benzotriazole adsorbed on Si(111), with one H on each top Si atom, coverage 0.87 per nm², intact / r2SCAN+rVV10 / q_ads (Bader, net): 0.00 e / adsorbate-induced shift of the vacuum level: 0.07 eV
GaMe3 adsorbed on bare bixbyite Y2O3(111), coverage 0.52 per nm², intact / r2SCAN+rVV10 / q_ads (Bader, net): -0.13 e / adsorbate-induced shift of the vacuum level: 0.15 eV
OH on O-precovered Mo(110) (8.0 O/nm²), 1.12 nm² cell / rev-vdW-DF2 / total net Bader charge summed over the adsorbate atoms: -0.58 e / work-function difference between the surface with and without the adsorbate: -0.33 eV / highest adsorbate normal-mode frequency (harmonic approximation): 3608 cm^-1
CCHCO/Ru(10-15) adsorption system / rev-vdW-DF2 / total net Bader charge summed over the adsorbate atoms: -1.16 e / adsorption-induced work function change at a coverage of one adsorbate per 1.35 nm²: -0.04 eV / highest adsorbate normal-mode frequency (harmonic approximation): 3015 cm^-1
AlMe2Cl adsorbed on bare NiSi(010), in the setting Pnma, whose b is the shortest axis, coverage 0.89 per nm², intact / r2SCAN+rVV10 (remark: the thin slab distorts; the surface is metastable, as it has a lower form; at best metastable, as a reacted form is lower in r2SCAN+rVV10) / q_ads (Bader, net): 0.05 e / ΔΦ_ads: -0.35 eV
Ru(CH3C(CH2)C(CH2)CH2) adsorbed on Ru/Si-terminated CsCl-type RuSi(110) / rev-vdW-DF2 / total net Bader charge summed over the adsorbate atoms: -0.34 e / adsorption-induced work function change at a coverage of one adsorbate per 0.97 nm²: -0.81 eV / highest adsorbate normal-mode frequency (harmonic approximation): 3098 cm^-1
HCOOH on amorphous SiO2 carrying OSiMe3 and OH at 2.1 and 2.1 per nm², respectively, coverage 0.69 per nm², intact / r2SCAN+rVV10 (remark: distant slab atoms move, so it may depend on the cell's size; one small patch, and a learned potential made the glass; the surface is metastable, as it has a lower form; at best metastable, as a reacted form is lower in r2SCAN+rVV10) / q_ads (Bader, net): 0.01 e / adsorbate-induced shift of the vacuum level: -0.11 eV
atomic Rh adsorbed on Rh(111) precovered with 9.9 AlCl per nm², 1.01 nm² cell / rev-vdW-DF2 / total net Bader charge summed over the adsorbate atoms: -0.85 e / work-function difference between the surface with and without the adsorbate: -0.02 eV / highest adsorbate normal-mode frequency (harmonic approximation): 193 cm^-1
Ir(CH2CHCCH2)/Ir(111) adsorption system / rev-vdW-DF2 / total net Bader charge summed over the adsorbate atoms: -0.07 e / adsorption-induced work function change at a coverage of one adsorbate per 1.03 nm²: -0.94 eV / highest adsorbate normal-mode frequency (harmonic approximation): 3085 cm^-1
AlCl3/C54-TiSi2(001), clean surface, coverage 0.64 per nm², intact / r2SCAN+rVV10 (remark: the thin slab distorts; the surface is metastable, as it has a lower form; at best metastable, as a reacted form is lower in r2SCAN+rVV10; a bond of the surface opens) / q_ads (Bader, net): -0.30 e / ΔΦ_ads: 0.53 eV
CoCp(CO)2 adsorbed on TiN(111), with a full layer of NH in the places of the next N, coverage 1.08 per nm², intact / r2SCAN+rVV10 (remark: an idealized termination) / q_ads (Bader, net): -0.05 e / ΔΦ_ads: -0.12 eV
SiFI2 adsorbed on Ni-terminated δ-Ni2Si(100) (axes b < a < c) / rev-vdW-DF2 (remark: some starts fell apart, so it may be short-lived) / total net Bader charge summed over the adsorbate atoms: 0.03 e / adsorption-induced work function change at a coverage of one adsorbate per 1.05 nm²: 0.06 eV / highest adsorbate normal-mode frequency (harmonic approximation): 830 cm^-1
Co(NO)/Co(0001) adsorption system / rev-vdW-DF2 (remark: a ligand is bound by another atom than usual) / total net Bader charge summed over the adsorbate atoms: -0.56 e / adsorption-induced work function change at a coverage of one adsorbate per 0.85 nm²: -0.18 eV / highest adsorbate normal-mode frequency (harmonic approximation): 1065 cm^-1
AlHBr* on Al/Sc-terminated Al3Sc(111) / rev-vdW-DF2 / total net Bader charge summed over the adsorbate atoms: -0.38 e / adsorption-induced work function change at a coverage of one adsorbate per 1.16 nm²: 0.41 eV / highest adsorbate normal-mode frequency (harmonic approximation): 1463 cm^-1
SiHOC(CH3)(CHC(CH3)(O)) adsorbed on Co/Si-terminated CoSi2(110) / rev-vdW-DF2 / total net Bader charge summed over the adsorbate atoms: -1.65 e / adsorption-induced work function change at a coverage of one adsorbate per 1.21 nm²: -0.69 eV / highest adsorbate normal-mode frequency (harmonic approximation): 3030 cm^-1
CH2NH2 adsorbed on Al/Ni-terminated NiAl(110) / rev-vdW-DF2 / total net Bader charge summed over the adsorbate atoms: -0.43 e / adsorption-induced work function change at a coverage of one adsorbate per 0.94 nm²: -0.89 eV / highest adsorbate normal-mode frequency (harmonic approximation): 3367 cm^-1